DFT results

crystal	space group	system	functional	remark	result
Ba4O3I2	C222	-	the study of doping limits (r²SCAN+rVV10, against HSE06's band edges)	-	p-type dopability limit above the valence band edge 0.56 eV; EC − EF at the n-type doping limit -0.34 eV
ReP2 (110)	C2/m, no. 12	-	r²SCAN	-	surface energy σ 0.62 J/m²
HfV2	I4_1/amd, no. 141	-	r²SCAN	-	magnetization M 0.00 μB/atom
LiSrPd4	Cmmm, no. 65	-	LDA	-	bulk modulus 92 GPa
Ca3AsO	Pm-3m, no. 221	-	r²SCAN	-	ρ 3.44 g/cm^3; cohesive energy 4.17 eV per atom; electronic density of states at the Fermi level N(EF) 0.50 per eV per atom
HfCoGa5	P4/nmm, no. 129	-	r²SCAN	-	E_form -0.10 eV per atom
Cs3Cd2Cl2F5	I4/mmm, no. 139	-	r²SCAN	-	magnetization M 0.00 μB/atom
MgAlB4	P6/mmm, no. 191	-	r²SCAN, with faces that PET-OMat relaxed and DFT didn't	-	energy of formation for a particle size of 5 nm, from surface slabs optimised solely by an ML potential -0.053 eV per atom
TmCuAs2 (114)	I4/mmm, no. 139	-	RPBE	on (114), nearest to Cu	RPBE activation energy for H2 dissociation from the gas phase 0.65 eV; RPBE transition-state energy for H2 dissociation 0.65 eV; final-state energy EFS for H2 dissociation (adjacent fragments, RPBE) 0.20 eV
PrPdP	P63/mmc	(10-12) surface	r²SCAN	-	work function Φ 3.19 eV
Ru: the Ru(0001) surface with 1 C, 2 N and 2 H added, structure c755e9	-	-	r²SCAN	-	E − E_initial -4.11 eV
Ga9Al7O24	P1	-	r²SCAN	-	E_form -2.59 eV per atom